Calculated properties

compound & case & method & remark & mean cation Bader charge in cation layer 1 (counted from the face with the higher vacuum level) [e] & mean cation Bader charge in cation layer 2 (counted from the face with the higher vacuum level) [e] & mean cation Bader charge in cation layer 3 (counted from the face with the higher vacuum level) [e] & mean cation Bader charge in cation layer 4 (counted from the face with the higher vacuum level) [e] & mean cation Bader charge in cation layer 5 (counted from the face with the higher vacuum level) [e] & mean cation Bader charge in cation layer 6 (counted from the face with the higher vacuum level) [e] \\
\hline
a free-standing (010) film of 6 cation layers cut from monoclinic (P21/c) Hf0.5Zr0.5O2 & Hf and Zr in alternate planes, with 2 × (O replaced by 2 F) on each face per 27 Å² cell & r²SCAN+rVV10 & not checked against measurements & 2.75 & 2.66 & 2.66 & 2.66 & 2.67 & 2.77 \\